DFT results

formula, symmetry, case, theory, remark, harmonic mean of the directional hole effective masses [m₀]
La2Te2BrCl, P21/c, 2 + 2 superlattice, DFT-PBE, -, 0.554
Cs2 F6 Hg1 Pb1, "P4/mmm, No. 123", 1 + 1 superlattice, DFT-PBEsol, -, 0.456
Al1 As1 Ga3 P2 Sb1, "Pm, No. 6", 2 + 2 superlattice, PW91, -, 0.175
Ge1 Mg1 N4 Si1 Sn1, "Pm, No. 6", 2 + 2 superlattice, DFT (r2SCAN), doubtful, 1.000
Bi1 Cl2 O2 Y1, "Pmm2, No. 25", 3 + 3 superlattice, DFT (LDA), doubtful, 1.399
Ag2 La1 O4 Sc1, "P2/m, No. 10", 1 + 1 superlattice, DFT-PBEsol, doubtful, 0.890
HfZrO4, I-4m2, 1 + 1 superlattice, DFT-PBEsol, doubtful, 1.138
Mg₃P₂ (magnesium phosphide), "Pn3̄m, No. 224", -, DFT-PBEsol, -, 0.612
GeSi2C3, P63mc, -, GFN1-xTB (tight binding), -, 1.057
Al3 As2 P1, "I4̄m2, No. 119", -, DFT-PBE, -, 0.267
Ge3 S2 Se1 Sn1 Te1, "Pm, No. 6", 1 + 1 superlattice, r²SCAN+rVV10, -, 0.938
LaYSc2O6, P-6m2, 2 + 2 superlattice, DFT (LDA), -, 1.969